Simulation summary

formula  space group  case  functional  remark  DOS within ~0.4 eV of E$_{F}$ [states/eV per atom]
LiSb  P4/mmm  Ga substituting for Li, 1 in 16  SCAN  doubtful  0.348